Simulation summary

| crystal | space group | case | theory | remark | result |
|---|---|---|---|---|---|
| Sn<sub>3</sub>S<sub>4</sub>Se<sub>2</sub> | P-3m1, no. 164 | point defect Al<sub>Sn</sub> (next to 6 S), 1 out of 12 | PBE+D3(BJ) | - | energy of substitution -0.50 eV |
| Hf<sub>5</sub>NbC<sub>6</sub> | P-3m1, no. 164 | neutral point defect V<sub>Hf</sub> (site 3 of 3), 48 atoms per supercell, pure elements as reference | r²SCAN | - | defect formation energy 8.40 eV |
| RuP (100) surface | Pnma, no. 62 | d<sub>slab</sub> = 5.5 Å | r²SCAN | - | electronic DOS in a window of about ±0.2 eV centered on the Fermi energy 1.006 states/eV per atom |
| NbNO | I41md | (100) surface, 5.9 Å film | GGA-PBEsol | - | surface energy 0.88 J m⁻² |
| IrPtAu<sub>2</sub> | P-6m2, no. 187 | - | LDA | - | volume per atom 15.5 Å^3/atom |
| ordered InP<sub>0.25</sub>As<sub>0.5</sub>Sb<sub>0.25</sub> | P3m1, no. 156 | neutral point defect Sb<sub>As</sub> (site 1 of 2), 32 atoms per supercell, pure elements as reference | GGA-PBEsol | - | defect formation energy 0.40 eV |
| VW (010) surface | Cmmm, no. 65 | d<sub>slab</sub> = 6.6 Å | SevenNet-0 (machine-learned potential) | - | surface energy 4.13 J m⁻² |
| NbMo | Cmmm | - | GGA-PBEsol | - | volume per atom 16.3 Å^3/atom |
| ordered PbS<sub>0.5</sub>Se<sub>0.5</sub> (100) surface | P4/nmm, no. 129 | d<sub>slab</sub> = 8.6 Å | GGA-PBEsol | - | E<sub>vac</sub> − E<sub>CBM</sub> 3.54 eV |
| Ag<sub>2</sub>ZnSiSO<sub>3</sub> | Pc, no. 7 | - | r²SCAN | - | formation energy per atom -1.38 eV per atom |
| Fe<sub>3</sub>Ni<sub>2</sub> (100) surface | C2/m, no. 12 | d<sub>slab</sub> = 17.0 Å | GGA-PBEsol | - | magnetization M 1.81 Bohr magnetons per atom |
| In<sub>3</sub>AlGa<sub>2</sub>N<sub>6</sub> | Cm, no. 8 | - | HSE06@PBE | - | calculated energy gap 1.75 eV |
| Sn2Sb2SeTe4 | Cm | - | PET-OMat-S (machine-learned potential) | - | formation energy per atom -0.20 eV per atom |
| TiTaAl4 | Amm2 | - | MACE-MPA-0 (machine-learned potential) | - | Voigt–Reuss–Hill shear modulus 77.42 GPa; Hill Young's modulus E<sub>H</sub> 197.1 GPa |
| SrFe<sub>2</sub>As<sub>2</sub> (101) surface | I4/mmm, no. 139 | d<sub>slab</sub> = 3.7 Å | PW91 | doubtful | ionisation energy 4.54 eV |
| Hf<sub>2</sub>Zr<sub>2</sub>CN<sub>3</sub> | R3m, no. 160 | point defect S<sub>N</sub> (next to 3 Hf and 3 Zr), 1 out of 12 | MACE-MPA-0 (machine-learned potential) | - | energy of substitution 2.29 eV |